When CoSi2Tm (Cmcm, orthorhombic) is calculated with r²SCAN, the elastic stiffness C11 is 202 GPa, the elastic stiffness C12 is 93.7 GPa, the elastic stiffness C13 is 74.0 GPa, the elastic stiffness C22 is 230 GPa, the elastic stiffness C23 is 127 GPa and the elastic stiffness C33 is 238 GPa.